## Mg2CuGaS4 (I-42m, no. 121)
BEEF-vdW results
atomic volume: 21 A^3/atom